tetragonal HfNbAu in P4/nmm, no. 129, (100) facet, slab thickness = 3.4 Å by r²SCAN -> work function 3.8 eV
monoclinic VTaO4 in P2_1/c, no. 14 by OFR2 -> net moment 0.3 μB per atom
tetragonal Ca2MnPd3As4 in P-4m2, no. 115, point defect Cd_Ca, substitution level 1/8 by r²SCAN -> substitution energy 3.2 eV
Ag2TeS in Cmc21, (100) surface, 6.7 Å film by r²SCAN+rVV10 (remark: doubtful: it includes the strain energy of another functional's geometry) -> surface energy 0.3 J/m²
triclinic SnZnO2 in P-1, no. 2 by r²SCAN+rVV10 -> theoretical widest gap near the Fermi level 1.830 eV, theoretical gap between filled and empty levels 1.830 eV
Ca6AuAg in I4/mmm, (100) surface, 5.2 Å film by HSE -> density of states within about 0.2 eV of the Fermi level 0.746 states/eV per atom
D022 titanium trialuminide, substitutional vanadium impurity at the Al site (site 2 of 2), substitution level 1/27 by HSE -> density of states within about 0.4 eV of the Fermi level 0.374 states/eV per atom
monoclinic Sc2V3O8 in C2/m, no. 12, point defect N_O (next to 1 Sc and 2 V), substitution level 1/16 by r²SCAN -> lattice constant a 10.65 Å, lattice constant b 5.801 Å, lattice constant c 4.857 Å, mean distance from the doped site to its 3 nearest neighbours 1.930 Å, change in volume per atom -0.213 %